Calculated properties

Y6P5F (space group C2/m) was studied in r²SCAN, where its C44 equals 60.4 GPa, its C55 equals 63.8 GPa, its C66 equals 52.2 GPa, its C15 equals -12.3 GPa, its C25 equals 11.6 GPa and its C35 equals 0.0 GPa.